Computed values

formula	symmetry	method	remark	Fe$_2$B–Co$_2$B mixing energy (I4/mcm endmembers as reference) [meV atom⁻¹]
FeCo3B2	Fmm2	DFT-r2SCAN	doubtful: the cell and its end members may not have kept one structure	-19.75